The reaction MoOCl4 → MoCl4* + O* at a full inhibitor layer of acetylacetone (enol) (bound by Hacac → C5H7O2* + ½ H2; 3.3 per nm²) on bare Mo(110) (1.54 nm² cell, gas at 10 Pa) was studied in transition-state theory on r²SCAN+rVV10 (remark: not checked against measurements; each molecule is taken to wait as the bound ion; from a constrained structure, not a true saddle; the adsorbed precursor is ionized, so this holds only at about one per cell; the inhibitors move aside, over an unknown barrier; with estimated vibrations), where its log10 of the prefactor of the reaction from the adsorbed state in s⁻¹ at 400 °C equals 12.2 and its log10 of the surface reaction rate constant relative to the adsorbed state, k in s⁻¹, T = 400 °C equals 7.0. Within r²SCAN with semicore states, an O atom (bonded to 2 In and 1 Ga at 1.84 to 2.38 Å) in non-crystalline In-Ga oxide of metal composition In:Ga = 1:1 (defect-free, melt-quenched sample 3) (remark: such values missed their lab check; a learned potential made the glass) is found to have a ¹⁷O quadrupole coupling C_Q (eQV_zz/h) of 5.59 MHz.